Computed values

Within r2SCAN+rVV10, the etch step *MoI3 + *I → MoI4(g) (the Mo is an adatom, and takes I from the terrace) on Mo(110) with its terrace covered by 3.6 I per nm² (lateral cell area of 1.12 nm²) (remark: not checked against measurements; the open-shell product is less sure) is found to have a net reaction energy after product desorption of 6.93 eV and an E_des of the gaseous product of 6.98 eV.
the surface reaction CH3N_ads → CH2N_ads + H_ads on single-crystal Co(0001) was studied in optB88-vdW//rev-vdW-DF2 (remark: not checked against measurements), where its ΔE of reaction with adsorbates at infinite separation equals 0.14 eV.
the reaction Al(CH3CH(CH2)CH3)2* + ScCl3* → Al(CH3CH(CH2)CH3)2Cl* + ScCl2* on Al/Sc-terminated Al3Sc(111) was studied in optB88-vdW//rev-vdW-DF2 (remark: this method puts whole depositions too far uphill), where its ΔE of reaction with adsorbates at infinite separation equals 0.74 eV.
The reaction MoO2Cl2 → MoO2Cl* + Cl* (dissociative adsorption) on bare W(110) (1.13 nm² cell) was studied in RPBE//r2SCAN+rVV10 (remark: not checked against measurements), where its E(product) − E(separated reactants) equals -2.99 eV and its reaction energy relative to the separated reactants, product at the best site found equals -3.38 eV.
Within RPBE//r2SCAN+rVV10, the etch step (*Ge)3GeCl + H(g) → (*Ge)2GeHCl + *Ge• (H• breaking the Ge-Ge back bond) on (111) surface of germanium with one Cl atop every top-layer Ge atom (lateral cell area of 1.25 nm²) (remark: not checked against measurements; its electronic state is in doubt) is found to have an energy of the product relative to the separated reactants of -0.47 eV.
Within rev-vdW-DF2//r2SCAN+rVV10, the reaction O-H* + HfI4 → O-HfI3* + HI at a full inhibitor layer of acetylacetone (enol) (bound by Hacac + OH* → C5H7O2* + H2O; 3.3 per nm²), less one molecule per cell, on amorphous HfO2 with 6.7 OH per nm² (1.19 nm² cell) (remark: not checked against measurements; one patch of a glass that a learned potential made) is found to have a reaction energy from the separated reactants to the adsorbed products of -1.35 eV.
Within optB88-vdW//r2SCAN+rVV10, the reaction MoCp2H2 → MoH2(C5H5)* + C5H5* (MoCp2H2 = bis(cyclopentadienyl)dihydridomolybdenum) on bare copper(111) (lateral cell area: 0.88 nm²) (remark: not checked against measurements) is found to have a ΔEr for forming the adsorbed products from the non-interacting reactants, with the surface annealed of -0.73 eV.
the surface reaction CH2C(CH2)CH2O* + O* ⟶ CH2C(CH2)CHO* + OH* on the Ru(10-11) slab was studied in r2SCAN+rVV10//rev-vdW-DF2 (remark: not checked against measurements), where its ΔE of reaction with adsorbates at infinite separation equals -0.02 eV.
*CH3C(CH2)CH2 → *CH3C(CH)CH2 + *H on the Al/Rh-terminated RhAl(110) facet was studied in RPBE//rev-vdW-DF2 (remark: not checked against measurements), where its ΔE of reaction with adsorbates at infinite separation equals 0.41 eV.
Within rev-vdW-DF2//r2SCAN+rVV10, the reaction O-H* + O-Si(SiCl3)Cl2* → (O)2Si(SiCl3)Cl* + HCl (later ligand exchange; following O-H* + Si2Cl6 → O-Si(SiCl3)Cl2* + HCl; the grafted Si is bonded to one O of the surface; SiCl3 = trichlorosilyl) on amorphous SiO2 with 4.1 OH per nm² (1.45 nm² cell) (remark: not checked against measurements; one patch of a glass that a learned potential made) is found to have an overall reaction energy to separated products, best site found of 0.80 eV.
Within r2SCAN+rVV10//rev-vdW-DF2, the reaction CH3NH2* → CH3* + NH2* on Al/Co-terminated CoAl(110) (remark: not checked against measurements; the slab's lower magnetic state isn't used) is found to have a ΔE of reaction with adsorbates at infinite separation of -0.56 eV.
Within RPBE//rev-vdW-DF2, the reaction HI* → H* + I* on Si-terminated NiSi2(111) (remark: not checked against measurements) is found to have a ΔE of reaction with adsorbates at infinite separation of -1.32 eV.